With binary-encounter-Bethe (BEB) theory on Hartree-Fock orbitals with an ωB97M-V threshold, we obtain for gaseous Te(NCO)2 (name: bis(isocyanato)tellurium) (remark: not checked against measurements) a maximum total electron ionization cross section σ_max of 12.0 Å² and an energy of the electron-impact ionisation cross-section maximum of 83 eV.